| crystal | symmetry | system | functional | remark | result | experiment |
|---|---|---|---|---|---|---|
| greenockite (CdS) | - | - | PBEsol+D3 | - | heat of formation -0.72 eV atom⁻¹ | formation enthalpy -161.9 kJ/mol, or -0.839 eV/atom (hexagonal) |
| SnGe2N4 | Imma | O substituting for N (next to 3 Ge and 1 Sn), 1 in 16 | PBE | doubtful: it includes the strain energy of another functional's geometry | substitution energy E_sub -2.13 eV | - |
| ordered Zr2Ta0.5Nb0.5WC4 | P-1 | - | SevenNet-l3i5 (machine-learned potential) | - | heat of formation -0.60 eV atom⁻¹ | - |
| LaYH6O6 | P-6 | neutral lithium interstitial defect, relative to the pure elements, supercell of 28 atoms | rVV10 | doubtful: it includes the strain energy of another functional's geometry | defect formation enthalpy ΔHf 0.63 eV | - |
| InGa2N3 | P3m1 | Cd substituting for In (site 2 of 2), 1 in 6 | LDA | doubtful: it includes the strain energy of another functional's geometry | substitution energy E_sub 1.95 eV | - |
| Al5BP6 | Cm | neutral interstitial aluminum, 36-atom simulation cell | PBE | - | largest displacement magnitude among host-lattice atoms 1.919 Å | - |
| kesterite Cu2ZnSnS4 | - | niobium-on-tin substitution, sublattice concentration 1/4 | PBEsol | doubtful: the moment doesn't fit the electron count, so bands are partly filled on this k-mesh | total spin moment ms of the cell 0.856 μ_B; max. atomic spin moment ms 0.676 μ_B | - |
| hexagonal Ti5Si3 | - | - | PBEsol | - | DOS within ~0.4 eV of EF 0.688 states/eV per atom | - |
| Cd6Te5Se | Cm | - | PBEsol | - | average distance between Te and its 4 nearest neighbours 2.806 Å | - |
| V2CoNiSi2 | P-4m2 | chromium-on-vanadium substitution, sublattice concentration 1/8 | PBE | - | lattice constant a 3.853 Å; c lattice constant 5.455 Å; doped-site bond distance d_avg, averaged over the 10 nearest neighbours 2.597 Å; relative change in mean atomic volume 0.223 % | - |
| ZrIrNi2Si4 | Pm | - | PET-OMat-S (machine-learned potential) | - | elastic-constant Debye temperature TD 387.3 K | - |
| CoNiGeSi(110) | Pmm2 | film thickness 8.9 Å | r²SCAN | doubtful: the cells may differ in a second way, such as a distortion that only some of them made, so their differences needn't come from the stated change | surface formation energy 1.13 J m⁻² | - |
| LiMnAs | P4/nmm | neutral carbon interstitial defect, 24-atom simulation cell | RPBE | - | DOS within ~0.4 eV of EF 0.269 states/eV per atom; total spin moment ms of the cell 0.001 μ_B; max. atomic spin moment ms 3.504 μ_B | - |
| NdPt3(111) | Pm-3m | film thickness 4.7 Å | LDA | - | magnetic moment 0.71 μ_B/atom | - |
| ordered Ga0.2Al0.8P(100) | I-4 | film thickness 17.4 Å | PBEsol+D3(BJ) | - | electron affinity 4.72 eV | - |
| ordered Sn0.5Si0.5O2(100) | Pmn21 | film thickness 7.5 Å | PBEsol | doubtful: it includes the strain energy of another functional's geometry | surface formation energy 1.84 J m⁻² | - |
| ordered Hg0.8Zn0.2Se(11-20) | R3m | film thickness 8.5 Å | PBEsol | - | surface formation energy 0.19 J m⁻² | - |
| ZrSnS4 | P2/m | two-dimensional (2D) nanosheet, 2-layer stack | PBE+D3(BJ) | - | electron affinity 6.35 eV | - |
| cubic Mg2Si(111) | - | film thickness 14.6 Å | PBEsol | - | surface formation energy 0.67 J m⁻² | - |
| alpha-cristobalite GeO2 | P41212 | (001) surface, 9.0 Å film | PBE0@PBE | - | electron affinity 5.08 eV | - |
| GaAlNP(010) | Cm | film thickness 5.2 Å | WC | - | calculated band gap Eg 1.27 eV | - |
| K2HgAs(10-10) | P63/mmc | film thickness 4.5 Å | PBEsol | - | mean nearest-neighbor separation 2.895 Å; vertical distance between the film's topmost and bottommost nuclei 3.650 Å; smallest interatomic separation 2.590 Å | - |
| PtS(101) | P42/mmc | film thickness 6.0 Å | PBEsol | - | mean nearest-neighbor separation 2.254 Å; vertical distance between the film's topmost and bottommost nuclei 4.445 Å; smallest interatomic separation 2.229 Å | - |
| rocksalt TaC(001) | Fm-3m | film thickness 13.4 Å | PBE | - | mean nearest-neighbor separation 2.184 Å; vertical distance between the film's topmost and bottommost nuclei 11.34 Å; smallest interatomic separation 2.080 Å | - |
| face-centered cubic Li(001) | - | film thickness 12.9 Å | PBEsol | - | calculated band gap Eg 0.00 eV | bulk Li (phase not stated): band gap 0 eV (a metal, no gap) |
| ordered Ga0.5Al0.5As0.5Sb0.5(11-20) | P3m1 | film thickness 8.4 Å | r²SCAN | - | surface formation energy 0.56 J m⁻² | - |
| ScAlO3 perovskite | Pnma | As substituting for O (site 1 of 2), 8.33% As | WC | - | calculated widest band gap in the vicinity of the Fermi level 1.051 eV; calculated E_LUMO − E_HOMO 0.000 eV | - |
| InGaN2 | Cm | (010) surface, 5.0 Å film | LDA | doubtful: it includes the strain energy of another functional's geometry | surface formation energy 1.82 J m⁻² | - |
| ordered Sn0.125Si0.875C | R3m | - | PBEsol | - | calculated E_LUMO − E_HOMO 0.094 eV | - |
| ordered Ge0.5Si0.5O2(110) | I41md | film thickness 4.4 Å | PBE | - | mean nearest-neighbor separation 1.753 Å; vertical distance between the film's topmost and bottommost nuclei 4.066 Å; smallest interatomic separation 1.713 Å | - |
| ordered InP0.5As0.5(11-20) | R3m | film thickness 8.6 Å | PBE | - | electron affinity 4.08 eV | - |
| Fe2CoNi(110) | Pmmm | film thickness 8.2 Å | PBE | - | DOS within ~0.2 eV of EF 1.142 states/eV per atom; degree of spin polarisation around EF -71.30 %; max. atomic spin moment ms 2.799 μ_B | - |